Computed values

Formula & Case & Method & Remark & Harmonic O-H stretch wavenumber [cm-1] & O-H bond length [Å] & Bader charge of H [e] \\
\hline
H_i in amorphous InGaZnO4 with a low mass density of 5.53 g/cm³ & charge state -1, H forms a hydroxyl on an O with two In neighbours (2.13, 2.16 Å), nearest other O 1.89 Å from H & r²SCAN & a learned potential made the glass; this method's wavenumbers just missed their lab check & 3402 & 0.982 & 0.60 \\